Computed values

When F at an interstitial site neighboring H at an interstitial site in monoclinic ZrO₂ in P2₁/c (charge -1, spin 1/2, about C1 symmetry, nucleus: Zr with 7 O at 2.06 to 2.23 Å, 3.42 Å from the atom with the most spin) is calculated with DD-PBE0 on HSE06 geometries (remark: hardly checked against measurements for such a metal; this charge is never the stable one; the orbital term is left out, and may be large; the isotropic part lacks core polarization), the b(⁹¹Zr) (axial hf coupling, A∥ = a + 2b) is 0.99 MHz.

We ran DFT-HSE06 on F substituting for O neighboring an O vacancy in ordered Hf₀.₅Zr₀.₅O₂ in Pc (polar orthorhombic phase, Hf and Zr in alternate (001) planes, charge 0, spin 1/2, on the O site with 2 Hf and 1 Zr at a mean 2.11 Å and the O site with 2 Hf and 2 Zr at a mean 2.19 Å, about C1 symmetry, nucleus: Zr with 6 O at 2.05 to 2.27 Å, 3.53 Å from the atom with the most spin) (remark: hardly checked against measurements for such a metal; the orbital term is left out, and may be large; the isotropic part lacks core polarization) and found that its b(⁹¹Zr) (axial hf coupling, A∥ = a + 2b) is -5.80 MHz.